DFT results

CsPbCrF6 (Imma)
functional: r2SCAN+U
effective mass of electrons: 2.30 mₑ

La2Fe2Al (P4/mbm)
functional: r²SCAN
N_5d(EF) of La in states/(eV·La atom): 0.68
N_4f(EF) of La in states/(eV·La atom): 0.097
N_3d(EF) of Fe in states/(eV·Fe atom): 0.57
N_3p(EF) of Al in states/(eV·Al atom): 0.58